At the OFR2 level, Hf4Ni2AsP [P-1] shows a density of electronic states g(E) within roughly 0.4 eV on either side of the Fermi level of 0.626 states/eV per atom.